Simulation summary

DFT (r2SCAN) run on RhAl (CsCl prototype), Σ3 (112)[1-10] symmetric tilt grain boundary, Cu on Rh site, most energetically favourable site, 1 impurity atom per 0.87 nm² finished: shortest Cu-Al distance from the solute = 2.52 Å, shortest Cu-Rh distance from the solute = 2.65 Å, atoms-in-molecules (AIM) charge of the Cu solute atom = -0.75 e, Voronoi volume of the Cu solute = 13.7 Å^3
r2SCAN+rVV10 run on Cu substituting for Sc at the coincidence interface of Al3Sc(111) with two sheets of graphene, most stable site, one solute atom per 0.87 nm², matched at 3:16 surface cells, rotated by 30°, graphene strained by 1.8% and 1.8% (remark: an idealized interface, with no sites tried inside the graphene) finished: shortest Cu-Al distance from the solute = 2.56 Å, atoms-in-molecules (AIM) charge of the Cu solute atom = -0.95 e, Voronoi volume of the Cu solute = 19.6 Å^3
DFT (r2SCAN) run on Cu substituting for Al at the Σ5 (210)[001] symmetric tilt grain boundary in L12 Al3Sc, most stable site, one solute atom per 1.12 nm² finished: shortest Cu-Al distance from the solute = 2.45 Å, shortest Cu-Sc distance from the solute = 3.07 Å, Voronoi volume of the Cu solute = 17.2 Å^3
DFT (r2SCAN) run on Cu in place of Al at the Al3Sc(111) / TaN(0001) (WC-type, Ta-terminated) coincidence interface, optimal segregation site, A = 0.87 nm² per solute, coincidence lattice of 1:4 surface meshes, azimuthal rotation 0°, TaN strained by -1.6% and -1.6% (remark: an idealized interface, with no sites tried inside the TaN) finished: shortest Cu-Al distance from the solute = 2.77 Å, shortest Cu-Sc distance from the solute = 2.86 Å, Voronoi volume of the Cu solute = 16.7 Å^3